Calculated properties

Task: estimate the r2SCAN on HSE06 geometries result for a pair made of a substitutional fluorine impurity at the oxygen site and a substitutional calcium impurity at the aluminum site in alpha-Al2O3 (charge state -1, total spin 1/2, approximate point group C1) (remark: this charge is never the stable one).
Answer: net spin magnetization summed over all Al sites 0.45 electrons, net spin magnetization summed over all Ca sites 0.12 electrons, net spin magnetization summed over all F sites 0.13 electrons and net spin magnetization summed over all O sites 0.30 electrons

Task: estimate the DD-PBE0 on HSE06 geometries result for a pair made of a substitutional zirconium impurity at the aluminum site and a substitutional calcium impurity at the aluminum site in wurtzite AlN in P63mc (charge state +1, total spin 1/2, approximate point group C1).
Answer: net spin magnetization summed over all Al sites 0.00 electrons, net spin magnetization summed over all Ca sites 0.05 electrons, net spin magnetization summed over all N sites 0.95 electrons and net spin magnetization summed over all Zr sites 0.00 electrons